Simulation summary

- Y6Ga2S (P21/c): DFT (r2SCAN) stiffness matrix element C44 47.6 GPa, stiffness matrix element C55 32.8 GPa, stiffness matrix element C66 40.3 GPa, stiffness matrix element C15 -0.2 GPa, stiffness matrix element C25 -3.5 GPa, stiffness matrix element C35 6.9 GPa
- GaZn8 (I4/mmm): DFT (r2SCAN) ε2^inter(0.5 eV) 163, ε2^inter(0.75 eV) 45, ε2^inter(1 eV) 19, ε2^inter(1.25 eV) 9.6, ε2^inter(1.5 eV) 6.3, ε2^inter(2 eV) 4.2
- MnTlCl4 (Cccm): r2SCAN+U+rVV10 volume per atom 36.3 A^3/atom
- Al4Zn3MgSr2 (P-4m2): DFT (r2SCAN) unscreened free-carrier plasma energy ħω_p 5.39 eV, lowest bare plasma energy over all polarisations 5.10 eV, lowest plasmon energy ħω_pl 12.05 eV, −ε1/ε2 at 633 nm 0.17, αs (opaque sample) 38 %, fraction of daylight transmitted by a 10-nm-thick film 24 %
- Pt5Ag2ZnB2 (P4/mbm): DFT (r2SCAN) nearest-neighbour Pt–B distance 2.18 angstrom, nearest-neighbour Ag–B distance 2.56 angstrom, nearest-neighbour Pt–Zn distance 2.66 angstrom
- calcium hafnium oxide (CaHfO3) (I4/mcm): DFT (r2SCAN) abs(CQ) for Hf 384 MHz, highest nuclear quadrupole resonance frequency of hafnium 82.3 MHz
- V2CrTe6 (C2/m): r2SCAN+rVV10 (remark: metallic, and in good metals electrons carry most of the heat) bulk modulus divided by modulus of rigidity 2.41, vl 2.91 km/s, transverse acoustic velocity 1.50 km/s, mean sound speed 1.68 km/s, T_Debye 168 K, κL,min 0.37 W/(m·K)
- Al4AgCu8 (Pmm2): DFT (r2SCAN) resistivity × MFP, worst axis 25.2 ×10⁻¹⁶ Ω m²
- Gd(SH)2Br (P21/m): r2SCAN+rVV10 magnetization M 1.17 μB/atom
- AgCuZrMg (F-43m): DFT (r2SCAN) small-sphere absorption in water over the 400–700 nm range 23 μm²/μm³, small-sphere absorption in water over the 700–1350 nm range 6.9 μm²/μm³
- Al3Cu2Ru (P4/mmm): DFT (r2SCAN) spectral reflectance R(λ) at 450 nm 48 %, spectral reflectance R(λ) at 550 nm 49 %, spectral reflectance R(λ) at 633 nm 56 %, spectral reflectance R(λ) at 650 nm 56 %
- Zn3Au4Ag (P4/mmm): DFT (r2SCAN) computed band gap including spin-orbit coupling 0.00 eV
- PtPd2Sr (R-3m): DFT (r2SCAN) avg. Bader vol. (Sr) 17.4 Å^3, avg. Bader vol. (Pd) 19.3 Å^3, avg. Bader vol. (Pt) 21.3 Å^3
- MnCu2K2Br6 (C2/m): r2SCAN+U+rVV10 DOS effective mass md* of the conduction band 0.42 m0, conduction band effective density of states Nc at 300 K 6.9e+18 cm^-3, gap to the next-higher conduction band in the same spin channel 0.79 eV, mh 2.5 m0, effective hole mass for density of states calculations 4.2 m0, effective valence band density of states (300 K) 2.2e+20 cm^-3
- ZnLaPO (P4/nmm): DFT (r2SCAN) mn* parallel to the (001) plane 0.20 m0, electron mass parallel to the c-axis 1.2 m0
- LaSnBi (Cmcm): r2SCAN+rVV10 lanthanum 5d occupation number per atom 2.2, centre of gravity of the occupied La 5d states with respect to the Fermi energy -2.05 eV, lanthanum 4f occupation number per atom 0.1, centre of gravity of the occupied La 4f states with respect to the Fermi energy -1.34 eV, tin 5s occupation number per atom 1.4, centre of gravity of the occupied Sn 5s states with respect to the Fermi energy -7.12 eV